Calculated properties

formula & case & method & remark & result \\
\hline
amorphous Si3N4 with 4.3 NH2 and 4.3 NH per nm² & reaction [C6H4S]H* + RuO4 → [C6H4S]ORuO2(OH)* at a full inhibitor layer of benzenethiol (bound by PhSH + NH2* → C6H5S* + NH3; 3.4 per nm²), less one molecule per cell,, 1.16 nm² cell & optB88-vdW//r2SCAN+rVV10 & not checked against measurements; from a constrained structure, not a true saddle; its edge-sharing tetrahedra may be unusually reactive; one patch of a glass that a learned potential made; the slab has a lower form; the true top may be higher & ΔE$_{TS}$ (vs. separated reactants) 0.19 eV; ΔE‡ (from the adsorbed state) 0.78 eV \\
clean W(110) surface & reaction AlMe2(OiPr) → AlC4H10O* + CH3* (AlMe2(OiPr) = isopropoxodimethylaluminium) at a full inhibitor layer of bis(dimethylamino)dimethylsilane (bound by SiMe2(NMe2)2 → SiC4H12N* + C2H6N*; 1.3 per nm²), 1.48 nm² supercell & rev-vdW-DF2//r2SCAN+rVV10 & not checked against measurements; from a constrained structure, not a true saddle; the top may be a constrained point on the way into the layer & ΔE$_{TS}$ (vs. separated reactants) 0.31 eV; TS energy on the inhibited surface relative to that on the uninhibited surface, each at its best site 2.86 eV \\
low-k organosilicate glass (SiCOH) with a 1:1 CH3:Si ratio (Si$_{22}$C$_{22}$O$_{33}$H$_{66}$ supercell) & reaction Si-O + HCl → Si-Cl + H-O of one molecule with one Si-O bond, at one 1.65 Å bond in a bridge with Si–O–Si angle 128°, chosen for an energetically low product, nearest neighbours 3 O and 1 C for the attacked Si and 2 Si for the leaving O & rev-vdW-DF2 on r2SCAN+rVV10 geometries & barely checked against measurements; the glass is a bond-switching model; probably about 0.2 eV too low, to judge by coupled cluster on molecules & transition-state energy relative to the gas-phase molecule and pristine glass 1.00 eV; barrier height from the molecule's lowest-energy configuration adjacent to the bond 1.16 eV \\
vicinal 4H-SiC(000$\bar{1}$) surface with bilayer steps and H termination & reaction SiH2(g) + H* → SiH3* (insertion in a surface bond) at a surface Si atom at a step's edge, 2.62 nm² surface cell & ωB97M-V//r2SCAN+rVV10 with a CCSD(T) cluster correction & not checked against measurements; a structure isn't fully relaxed & relative energy of the transition state (zero = separated reactants) -0.63 eV \\
bare Ru(0001) & reaction Ru(tmm)(CO)3 → C7H5O3Ru* + H* (by C-H scission; Ru(tmm)(CO)3 = tricarbonyl(trimethylenemethane)ruthenium) at a full inhibitor layer of thiophene (bound by thiophene → C4H4S*; 2.5 per nm²), 1.57 nm² cell & rev-vdW-DF2//r2SCAN+rVV10 & not checked against measurements & ΔE$_{TS}$ (vs. separated reactants) 0.50 eV; ΔE‡ (from the adsorbed state) 1.20 eV; TS energy on the inhibited surface relative to that on the uninhibited surface, each at its best site 3.53 eV; energy change of reaction from isolated reactants to adsorbed products 0.10 eV \\
a-Al$_{2}$O$_{3}$ slab with 7.2 surface OH per nm² & reaction O-H* + MoO2Br2 → O-MoO2Br* + HBr at a full inhibitor layer of acetic acid (bound by AcOH + OH* → C2H3O2* + H2O; 5.4 per nm²), 1.11 nm² supercell & ωB97M-V//r2SCAN+rVV10 & not checked against measurements; one patch of a glass that a learned potential made; the reference layer relaxed to a lower form; the slab has a lower form & ΔE$_{TS}$ (vs. separated reactants) 0.93 eV; ΔE‡ (from the adsorbed state) 1.98 eV; TS energy on the inhibited surface relative to that on the uninhibited surface, each at its best site 1.86 eV; reaction energy between isolated reactants and isolated products 0.95 eV \\
amorphous SiOCN network in which 11% of the atoms are hydrogen (simulation cell Si$_{40}$O$_{40}$N$_{18}$C$_{10}$H$_{14}$) & reaction Si-N + H2O → Si-OH + H-N of one molecule with one Si-N bond, at a single typical bond 1.73 Å long, where the attacked Si has 2 Si–O, 1 Si–N and 1 Si–C bonds and the leaving N has 3 N–Si bonds, the reacting one at 116° and 118° to the others & r2SCAN+rVV10 & barely checked against measurements; the glass is a bond-switching model; probably about 0.2 eV too low, to judge by coupled cluster on molecules; the attacked bond doesn't fully break; a higher saddle may lie on the way & transition-state energy relative to the gas-phase molecule and pristine glass 1.52 eV; barrier height from the molecule's lowest-energy configuration adjacent to the bond 2.13 eV \\
non-crystalline GeO$_{2}$ & reaction Ge-O + H2O → Ge-OH + H-O of one molecule with one Ge-O bond, local geometry of one site selected for a low transition state: Ge–O 1.75 Å, Ge–O–Ge 126°, 4 O nearest neighbours at the attacked Ge, 2 Ge at the leaving O & r2SCAN+rVV10 & barely checked against measurements; a learned potential made the glass; probably about 0.2 eV too low, to judge by coupled cluster on molecules & transition-state energy relative to the gas-phase molecule and pristine glass -0.13 eV; barrier height from the molecule's lowest-energy configuration adjacent to the bond 0.65 eV \\